Simulation summary

PBEsol predicts that HfN in P6₃/mmc has an ω_ln of 28.3 meV, a defect-free London length λ_L of 42 nm, a superconducting coherence length in the clean limit of 4832 nm and a product λ⟨ω²⟩ of EPC constant and mean square phonon frequency of 593 meV².

PBEsol predicts that ScIr2Zn in Fm-3m has an ω_ln of 12.6 meV, a product λ⟨ω²⟩ of EPC constant and mean square phonon frequency of 86 meV² and a thermodynamic critical field μ₀H_c(T = 0 K) of 0 mT.

PBEsol gives TaWC in P3m1 an ω_ln of 22.4 meV and a product λ⟨ω²⟩ of EPC constant and mean square phonon frequency of 444 meV².

PBEsol gives Zr₅Os in C2/m an ω_ln of 13.8 meV, a defect-free London length λ_L of 65 nm, a superconducting coherence length in the clean limit of 33 nm, a superconducting gap variation over the Fermi surface of 25 % and a product λ⟨ω²⟩ of EPC constant and mean square phonon frequency of 209 meV².

PBEsol predicts that MgAl₂ in Fd-3m has an ω_ln of 20.3 meV, a defect-free London length λ_L of 29 nm, a superconducting coherence length in the clean limit of 1089 nm and a product λ⟨ω²⟩ of EPC constant and mean square phonon frequency of 281 meV².

PBEsol predicts that SrSn2 in P63/mmc has an ω_ln of 4.5 meV, a defect-free London length λ_L of 90 nm, a superconducting coherence length in the clean limit of 870 nm and a product λ⟨ω²⟩ of EPC constant and mean square phonon frequency of 38 meV².

PBEsol gives LiSr₂PdH₆ in P4/mmm an ω_ln of 48.1 meV, a defect-free London length λ_L of 73 nm, a superconducting coherence length in the clean limit of 285 nm, a superconducting gap variation over the Fermi surface of 45 % and a product λ⟨ω²⟩ of EPC constant and mean square phonon frequency of 3054 meV².

PBEsol predicts that Li₃AuH in Pm-3m has an ω_ln of 33.2 meV, a defect-free London length λ_L of 45 nm, a superconducting coherence length in the clean limit of 1794 nm and a product λ⟨ω²⟩ of EPC constant and mean square phonon frequency of 1384 meV².